[r2SCAN+rVV10] N,H-codoped polar orthorhombic HfO2 (Pca2_1) with N on 3.12% and H on 3.12% of the anion sites, relaxed lattice, Hf32O60N2H2 simulation cell: effective coordination number of H = 2.9, mean bond length of H = 2.193 Å